Calculated properties

| crystal | space group | system | functional | result |
|---|---|---|---|---|
| LaRhB | Amm2 | - | r2SCAN | mass density 7.79 g/cm³; E_hull (compound itself excluded from the hull) 52 meV atom⁻¹; E_coh per atom 5.89 eV/atom; total density of states (TDOS) at EF 0.24 per eV per atom |
| MoCoPt2 | I4/mmm | - | r2SCAN | mass density 15.86 g/cm³; E_hull (compound itself excluded from the hull) 104 meV atom⁻¹; E_coh per atom 5.62 eV/atom; total density of states (TDOS) at EF 0.71 per eV per atom |
| chalcopyrite BeSnP2 | - | (102) face | r2SCAN | surface formation energy 1.04 J/m2 |
| PdZnP2 | Pca21 | (100) face | r2SCAN | workfunction 4.65 eV |
| Co3Mn4SiO13(OH)3 | P1 | - | r2SCAN+rVV10 | mass density 5.30 g/cm³; E_hull (compound itself excluded from the hull) 45 meV atom⁻¹; E_coh per atom 4.98 eV/atom |
| TiRu2O7 | P21212 | - | r2SCAN+rVV10 | magnetization M 0.00 μB per atom |
| Ti4Mn3Al | R-3m | - | r2SCAN | largest site-resolved magnetic moment 3.29 μB; magnetization 0.41 T; abs(P(EF)) 54 %; energy gain of the FM state over the most stable alternative spin configuration 111.9 meV per magnetic atom |
| Ni2B | I4/mcm | (332) face, no spin | r2SCAN | surface formation energy 2.54 J/m2 |